Computed values

[transition-state theory on ωB97M-V//r²SCAN+rVV10 with a CCSD(T) cluster correction] α-cristobalite SiO2(101) terminated by 4.9 non-geminal single silanol groups per nm², reaction O-H* + Si(nPr)(OMe)3 → O-Si(OMe)3* + C3H8 (first ligand exchange), 1.63 nm² supercell (remark: r2SCAN+rVV10 missed its lab check on barriers; a higher saddle may lie on the way): log10(k/s⁻¹) from the adsorbed state at 100 °C = -17.2, log10(k/s⁻¹) from the adsorbed state at 200 °C = -11.0, log10(k/s⁻¹) from the adsorbed state at 300 °C = -7.0, log10(k/s⁻¹) from the adsorbed state at 400 °C = -4.1